Simulation summary

As1 B2 Sb1 (R3m), biaxially strained by +3% in the (11-20) plane
functional: PET-MAD-S 1.6 (machine-learned potential)
volume: 17 Å³/atom